Computed values

Compound; Theory; Remark; Result
cubic GaN(110)/Ag₂MoO₄(110); r²SCAN+rVV10; -; "work of separation per unit area 1.44 J/m²; shortest distance across the interface 1.88 Å; dipole-induced potential shift at the interface -0.43 eV"
trigonal La₂O₃(0001)/BeS(110); r²SCAN+rVV10; -; "work of separation per unit area 1.36 J/m²; shortest distance across the interface 1.56 Å; dipole-induced potential shift at the interface -2.10 eV"
Ag(111) on top of Pd₂Si(101̄1); r²SCAN+rVV10; -; "interface separation energy 2.06 J/m²; work of adhesion (lesser of the work of separation and twice the metal surface energy) 2.06 J/m²; equilibrium wetting angle θ_eq 48 degrees; interfacial separation 1.94 Å"
Zr₃Al₃C₅(0001)/PdHg(110); r²SCAN+rVV10; -; "work of separation per unit area 2.69 J/m²; shortest distance across the interface 2.56 Å; contact potential difference (CPD) -1.34 eV"
Ti₃AlN(110)/VFeSb(110); r²SCAN+rVV10; this method failed a lab check: work of separation; work of separation per unit area 4.12 J/m²
CuPd(110) on Si-ended CoSi(111) (FeSi structure); r²SCAN+rVV10; this method failed its lab check; "interface separation energy 3.61 J/m²; work of adhesion (lesser of the work of separation and twice the metal surface energy) 3.61 J/m²; equilibrium wetting angle θ_eq 32 degrees"
WTe₂(001)/Bi₂Se₃(0001); r²SCAN+rVV10; this method failed a lab check: work of separation; work of separation per unit area 0.28 J/m²
P6/mmm YB2(10-10) on R-3m Bi2Te3(0001); r²SCAN+rVV10; this method failed a lab check: work of separation; work of separation per unit area 1.64 J/m²
Ca₂GeO₄(010)/TiO₂(112) [I4₁/amd]; r²SCAN+rVV10; -; "work of separation per unit area 1.30 J/m²; shortest distance across the interface 1.87 Å; dipole-induced potential shift at the interface -1.75 eV"
P-3m1 La2O3(01-11) on P63/mmc YCuO2(10-10); r²SCAN+rVV10; -; "work of separation per unit area 1.09 J/m²; shortest distance across the interface 2.21 Å; dipole-induced potential shift at the interface -0.60 eV"
Sn(100) on top of LaAlO₃(112̄0); r²SCAN+rVV10; this method failed a lab check: a work of adhesion's change between two substrates; "interface separation energy 0.79 J/m²; work of adhesion (lesser of the work of separation and twice the metal surface energy) 0.79 J/m²; equilibrium wetting angle θ_eq 71 degrees"
AlInAs₂(001) [zincblende (100)]/Ba₄Sb₂O(001); r²SCAN+rVV10; -; "work of separation per unit area 0.85 J/m²; shortest distance across the interface 2.82 Å; dipole-induced potential shift at the interface 1.07 eV"
NiSi(001)/ZrTe₅(010); r²SCAN+rVV10; -; "work of separation per unit area 0.69 J/m²; shortest distance across the interface 2.48 Å; contact potential difference (CPD) 0.18 eV"
Fm-3m Na2Te(110) on Pnma LaYO3(100); r²SCAN+rVV10; -; "work of separation per unit area 0.61 J/m²; shortest distance across the interface 2.21 Å; dipole-induced potential shift at the interface 0.00 eV"
Sn(100) on top of N-terminated Ta₂N(112̄1); r²SCAN+rVV10; -; "interface separation energy 1.21 J/m²; work of adhesion (lesser of the work of separation and twice the metal surface energy) 1.19 J/m²; interfacial separation 1.99 Å"
ZrRu(110)/LaCd(110); r²SCAN+rVV10; -; "work of separation per unit area 2.69 J/m²; shortest distance across the interface 2.66 Å; contact potential difference (CPD) 0.98 eV"